Calculated properties

Formula & Space group & System & Theory & Remark & Result \\
\hline
ferroelectric lithium tantalate & - & Li-site Pt, sublattice concentration 1/8 & r²SCAN-L & - & total magnetization of the cell 1 Bohr magnetons; largest on-site spin moment 0.710 Bohr magnetons \\
Y2C3N6 & C2/m & Ge substituting for N (site 3 of 3), 1 in 18 & DFT-LDA & - & total magnetization of the cell 1 Bohr magnetons; largest on-site spin moment 0.348 Bohr magnetons \\
SrRu2O6 & P-31m & Ru-site Y, 16.7% Y doping & PBEsol+SOC & doubtful: the moment doesn't fit the electron count, so bands are partly filled on this k-mesh & total magnetization of the cell 1.228 Bohr magnetons; largest on-site spin moment 1.178 Bohr magnetons; maximum absolute m_orb over all atomic sites 0.062 Bohr magnetons \\
digallium pentatelluride & I4/m & Ga-site Cr, sublattice concentration 1/8 & r2SCAN meta-GGA & - & total magnetization of the cell 3 Bohr magnetons; largest on-site spin moment 3.417 Bohr magnetons \\
TaNb2MoCo8 & Cm & neutral Co monovacancy (site 3 of 4), periodic cell with 36 atoms & DFT (PBEsol) & doubtful: two programs disagree under PBEsol & total magnetization of the cell 0.000 Bohr magnetons \\
Ga2Se2Te & I4_1md & Ga-site Ag, sublattice concentration 1/12 & r2SCAN meta-GGA & doubtful: the moment doesn't fit the electron count, so bands are partly filled on this k-mesh & total magnetization of the cell 0.672 Bohr magnetons; largest on-site spin moment 0.313 Bohr magnetons \\
BeLa3AlS7 & P63 & Ge substituting for Al, 1 in 4 & r²SCAN+D3(BJ) & - & total magnetization of the cell 1 Bohr magnetons; largest on-site spin moment 0.221 Bohr magnetons \\
Li2TlSbBr6 & R-3 & Br-site Te, sublattice concentration 1/18 & DFT (PBEsol) & - & total magnetization of the cell 1 Bohr magnetons; largest on-site spin moment 0.418 Bohr magnetons \\
titanium trisulfide & P2_1/m & S-site Pb (site 3 of 3), sublattice concentration 1/24 & rVV10 & doubtful: the moment doesn't fit the electron count, so bands are partly filled on this k-mesh & total magnetization of the cell 1.824 Bohr magnetons; largest on-site spin moment 0.335 Bohr magnetons \\
Rb3KNa2Bi2 & P3m1 & Bi-site Se (site 1 of 2), sublattice concentration 1/8 & r2SCAN meta-GGA & doubtful & total magnetization of the cell 0.234 Bohr magnetons; largest on-site spin moment 0.009 Bohr magnetons \\
L21 CeCu2In & - & Cu-site Au, sublattice concentration 1/16 & v2-sregTM & doubtful & total magnetization of the cell 6.03 Bohr magnetons; largest on-site spin moment 0.679 Bohr magnetons \\
InAl2As3 & P3m1 & As-site Ge (site 2 of 6), sublattice concentration 1/24 & HSE06 hybrid DFT & doubtful & total magnetization of the cell 0.000 Bohr magnetons; largest on-site spin moment 0.000 Bohr magnetons \\